DFT results

Ca4CoO6 (R-3c), (11-20) surface, ending in 2 Ca over 2 O | r2SCAN+U | calculated band gap energy at the crystal face 1.82 eV
Mg4Nb2O9 (P-3c1), (0001) surface, ending in Mg over 3 O | r2SCAN | calculated band gap energy at the crystal face 4.16 eV
orthorhombic Y2W3O12 (Pbcn), (010) surface, ending in 2 O over 2 O, W and 2 W | r2SCAN | calculated band gap energy at the crystal face 2.65 eV
RuSi2 (Cmce, #64), (100) slab, Ru termination above 4 Si | r2SCAN | calculated band gap energy at the crystal face 0.01 eV
CuYS2 (P212121, #19), (001) slab, S termination above YCu | r2SCAN | calculated band gap energy at the crystal face 1.34 eV
HfZnSr2S5 (Cmc21, #36), (010) slab, half a layer of S termination above Zn, S, Sr, Sr, S, S and Hf | r2SCAN | calculated band gap energy at the crystal face 0.20 eV
CuSnF6 (P-1), (010) surface, ending in F over 2 F | r2SCAN | calculated band gap energy at the crystal face 1.15 eV
SnSr2O4 (Cmce, #64), (110) slab, O termination above O and Sr | r2SCAN | calculated band gap energy at the crystal face 2.87 eV
MnBaP2O7 (P-1, #2), (01-1) slab, O termination above O and Ba | r2SCAN+U | calculated band gap energy at the crystal face 3.82 eV
α-YSF, (001) slab, S termination above Y | r2SCAN | calculated band gap energy at the crystal face 1.77 eV
InCuSiS4 (I-4, #82), (100) slab, half a layer of S termination above S | r2SCAN | calculated band gap energy at the crystal face 1.44 eV
Ba3Sn2P4 (P21/c), (10-1) surface, ending in Sn over P | r2SCAN+rVV10 | calculated band gap energy at the crystal face 1.08 eV